Calculated properties

compound & symmetry & system & functional & distance from Mg to O (the nearest O) [Å] & stretching force constant between Mg and O (the nearest O) [eV/Å²] & distance from Mg to O (the 2nd nearest O) [Å] & stretching force constant between Mg and O (the 2nd nearest O) [eV/Å²] & distance from Mg to O (the 3rd nearest O) [Å] & stretching force constant between Mg and O (the 3rd nearest O) [eV/Å²] \\
\hline
α-Ga$_2$O$_3$ & R$\bar{3}$c & $\mathrm{Mg_{Ga}}$, net charge +1 e & r²SCAN & 1.91 & 9.1 & 1.97 & 7.6 & 1.98 & 5.8 \\